monoclinic ZrO₂ in P2₁/c, monoclinic, Ca-Ti pair (Ca_Zr–Ti_Zr)
functional: PBE0
remark: the host may rearrange around Ca_Zr–Ti_Zr(0); the host may rearrange around Ca_Zr(0)
pair binding energy ((Ca_Zr-Ti_Zr)⁰ formed from Ca_Zr⁰ + Ti_Zr⁰, > 0 is attractive): 0.51 eV

triclinic MnMo₂F₁₂ in P1̄, triclinic
functional: r²SCAN+U+rVV10
interlayer spacing in the crystal: 8.22 Å
shortest interlayer contact: 2.65 Å